Simulation summary

* tetragonal CuRhAg2 (space group P4mm, No. 99): PET-OMat-S (machine-learned potential) incompressibility 126 GPa
* tetragonal HgCd2BeTe4 (space group I-42m, No. 121): PBEsol incompressibility 45 GPa
* trigonal Ga3InP3Sb (space group P3m1, No. 156): PET-OMat-S (machine-learned potential) incompressibility 58 GPa
* cubic Ba4O3F (space group Pm-3m, No. 221): PBEsol incompressibility 74 GPa
* cubic AgLa2Si (space group Fm-3m, No. 225): PET-OMAD-S (machine-learned potential) incompressibility 63 GPa
* CaPdAlSi2 (space group I-4m2): HSE06 incompressibility 100 GPa
* tetragonal Ga2CuTa (space group P4/mmm, No. 123): PBEsol incompressibility 161 GPa
* tetragonal InMg2 (space group I4/mmm, No. 139): PBEsol incompressibility 42 GPa
* tetragonal TaZrSi (space group P4/nmm, No. 129): HSE06 incompressibility 169 GPa
* ZnTl2Se4 (space group I-42m): LDA incompressibility 36 GPa
* cubic InRuLi2 (space group F-43m, No. 216): PBEsol incompressibility 82 GPa
* InGa2Al3P6 (space group P3m1): GFN1-xTB (tight binding) incompressibility 71 GPa
* monoclinic Al2Ga2NP3 (space group C2, No. 5): PET-OMAD-S (machine-learned potential) incompressibility 99 GPa
* tetragonal AuNbTiTa (space group P4mm, No. 99): PET-OMat-S (machine-learned potential) incompressibility 155 GPa
* trigonal Al2Ba2Se5 (space group P-3m1, No. 164): vdW-DF3-opt1 incompressibility 44 GPa
* Hg2Zn3S3Se2 (space group R3m): Stillinger-Weber (force field) incompressibility 75 GPa
* In3GaN2As2 (space group Cmm2): r²SCAN incompressibility 91 GPa
* monoclinic TlGaMgSe2Te2 (space group C2, No. 5): PET-MAD-S 1.6 (machine-learned potential) incompressibility 30 GPa
* monoclinic CdLi2GeSe2Te2 (space group C2, No. 5): SevenNet-l3i5 (machine-learned potential) incompressibility 28 GPa
* trigonal Nb6CN2 (space group P-31m, No. 162): PBEsol incompressibility 270 GPa
* orthorhombic Al2Mo (space group Cmcm, No. 63): PBEsol incompressibility 156 GPa
* PbGe7 (space group Pmm2): PET-OMat-S (machine-learned potential) incompressibility 50 GPa
* trigonal Be4Mg2S3Se3 (space group P3m1, No. 156): HSE06 incompressibility 73 GPa
* Mg2CdZnSe3S (space group Cm): PBEsol incompressibility 54 GPa
* ZrSnTe (space group P4/nmm): PBEsol incompressibility 93 GPa
* LiCuZn2 (space group Immm): PBEsol incompressibility 89 GPa
* trigonal ordered AlAs0.5Sb0.5 (space group P3m1, No. 156): PBEsol incompressibility 61 GPa
* tetragonal Zn2Sc2AsSbO2 (space group P4mm, No. 99): PET-MAD-S 1.6 (machine-learned potential) incompressibility 78 GPa
* cubic IrCdLiH6 (space group F-43m, No. 216): BLYP+D3(BJ)+SOC incompressibility 68 GPa
* CdB2SiO6 (space group R-3): HSE06 incompressibility 174 GPa
* Ca2SiF8 (space group C2/m): SevenNet-0 (machine-learned potential) incompressibility 60 GPa
* monoclinic Zn2BaCs2Se3S (space group Cm, No. 8): PBEsol incompressibility 18 GPa